Simulation summary

Calculations on a (10-11) slab of PtAg (~9 Å slab cut parallel to {20-21} of the hexagonal parent structure, with Zn occupying the outermost Ag sites) with DFT (PBEsol) yield an E_vac − EF of 4.89 eV.
Calculations on Sn4S7O (space group R3m, rhombohedral) with DFT (r2SCAN) yield an elastic Debye temperature θD of 318.6 K.
Calculations on an Al-on-B substitution in a sheet of BSe (1 out of 32) with DFT (r2SCAN) yield an ionization energy of 5.82 eV.
Calculations on a Se-on-Mo substitution in MoP2 (space group Cmc21, orthorhombic) (1 out of 12) with SG4 yield a D(E) averaged from about 0.4 eV below to about 0.4 eV above EF of 0.203 states/eV per atom.